## Mn2Co4AlSn [C2/m]
r²SCAN results
magnetic moment: 1.17 μB per atom